PBE+D3(BJ) gives AlInB2N4 [P3m1, trigonal] (constrained to the GaAlB2N4 lattice) an electronic density of states near the Fermi level (within about 0.2 eV) of 0.249 states/eV per atom.

r²SCAN gives Bi2Pd4ZrCa [R-3m, rhombohedral] an electronic density of states near the Fermi level (within about 0.2 eV) of 0.225 states/eV per atom.

PBE gives Al3Ga2N2As3 [R3m, rhombohedral] an electronic density of states near the Fermi level (within about 0.2 eV) of 0.072 states/eV per atom.

WC predicts that nickel monosilicide [Pmmn, orthorhombic] ([010] axis strained by +2.4%, remaining dimensions unchanged) has an electronic density of states near the Fermi level (within about 0.2 eV) of 0.281 states/eV per atom and an avg. Fermi velocity vF of 5.677 10⁵ m/s.

LDA gives SrCu2O3 [Cmmm] (at 1.5 GPa) an electronic density of states near the Fermi level (within about 0.2 eV) of 0.297 states/eV per atom.

PBEsol gives IrSrO3 [Pm-3m, cubic] (constrained to the SrCoO3 lattice) an electronic density of states near the Fermi level (within about 0.2 eV) of 0.596 states/eV per atom.

optB88-vdW predicts that AlInNAs [R3m, rhombohedral] (constrained to the InGaNAs lattice) has an electronic density of states near the Fermi level (within about 0.2 eV) of 0.298 states/eV per atom.

LDA predicts that a sheet of Ta3SnSe8 has an electronic density of states near the Fermi level (within about 0.2 eV) of 0.412 states/eV per atom.

LDA (VWN) gives MoTiS2Te2 [P3m1, trigonal] an electronic density of states near the Fermi level (within about 0.2 eV) of 0.445 states/eV per atom.

LDA gives InBNP [P-6m2, hexagonal] an electronic density of states near the Fermi level (within about 0.2 eV) of 0.859 states/eV per atom.

WC gives Co3Pt2Mn [P4/mmm] an electronic density of states near the Fermi level (within about 0.2 eV) of 1.132 states/eV per atom, a spin polarization P close to the Fermi level of -8.05 % and a largest atomic spin magnetic moment of 2.259 μB.

PBE gives Cr3Si-type V3Ge (-0.75% [001] uniaxial strain) an electronic density of states near the Fermi level (within about 0.2 eV) of 1.454 states/eV per atom, a strain energy per atom of 0.209 meV/atom and a uniaxial stress σ (positive in tension) of -1.040 GPa.

LDA predicts that Zn2PCl [P-6m2] has an electronic density of states near the Fermi level (within about 0.2 eV) of 0.147 states/eV per atom, an avg. Fermi velocity vF of 3.557 10⁵ m/s, an elastic stiffness c11 of 84.33 GPa, an elastic stiffness c12 of 85.56 GPa, an elastic stiffness c13 of 41.04 GPa and an elastic stiffness c33 of 140.2 GPa.

PBE predicts that Ru3Mo [P6_3/mmc, hexagonal] (+1.5% (0001) biaxial strain) has an electronic density of states near the Fermi level (within about 0.2 eV) of 0.999 states/eV per atom, a strain energy per atom of 11.54 meV/atom and an average in-plane stress (σxx + σyy)/2 (tensile > 0) of 8.105 GPa.

PW91 predicts that Pb3V [Pm-3n, cubic] has an electronic density of states near the Fermi level (within about 0.2 eV) of 0.824 states/eV per atom, a spin polarization P close to the Fermi level of 23.60 % and a largest atomic spin magnetic moment of 2.656 μB.

LDA predicts that NbTaC2 [R-3m, rhombohedral] has an electronic density of states near the Fermi level (within about 0.2 eV) of 0.331 states/eV per atom and an avg. Fermi velocity vF of 7.639 10⁵ m/s.